formula, case, theory, remark, stable charge across the gap of Si [e]
O dangling bond (backed by one Si) with added H near the interface of SiO2 on Si(001), "within non-crystalline SiO2, 4.0 Å from interface no. 1", HSE06 hybrid DFT, one site in one model; shallow levels aren't counted; a lower structure may be missing, 0.00
regular Si-Si bond with added 2 F near the interface of Si4O5N2 on Si(001), "d_int = 1.0 Å (in Si, from interface #1)", HSE06 hybrid DFT, one site in one model; shallow levels aren't counted, 0.00